Simulation summary

Compound  Space group  Method  Remark  Energy relative to the I-4 order [meV/atom]
MgBeSnPbAs4  P1  HSE06  doubtful: it includes the strain energy of another functional's geometry  -6.063